DFT results

compound & symmetry & system & theory & calculated band gap [eV] \\
\hline
RbCN & Pmmn, #59 & constrained to the KCN lattice & optB88-vdW & 4.64 \\
ScAl2Si & I-4m2 & - & HSE06 & 0.00 \\